DFT results

Formula	Symmetry	Case	Theory	Remark	E$_{vac}$ − E$_F$ [eV]
ordered Hf$_{0.75}$Ti$_{0.25}$P(11$\bar{2}$0) surface	P3m1, no. 156	3.6 Å thick film	r2SCAN+SOC	-	4.65
CoZr$_2$Ge(001) surface	P2$_1$/m, no. 11	13.7 Å thick film	DFT-r2SCAN	-	2.85
AlCu$_2$	-	(001) film, ~8 Å thick ({0001} of the parent hexagonal lattice), outermost Al replaced by Ti	DFT-PBEsol	-	4.58
CoTi$_2$	-	(001) film, roughly 10 Å in thickness, a {100} face of the cubic parent, outermost titanium substituted with niobium	DFT-PBEsol	doubtful	4.50
ZnAg$_2$La$_3$	-	(110) film, roughly 11 Å in thickness, a {110} face of the cubic parent, outermost lanthanum substituted with yttrium	DFT-r2SCAN	-	3.32
CuBaSi(11$\bar{2}$0) surface	P$\bar{6}$m2, no. 187	6.2 Å thick film	DFT-HSE06	-	2.66
CmPd$_3$	-	(111) film, approx. 7 Å thick, with Zr on the outermost Cm sites	DFT-HSE06	-	4.68
NiSe	-	(110) film, t ≈ 9 Å, outermost Se atoms replaced with Te	DFT-r2SCAN	-	4.57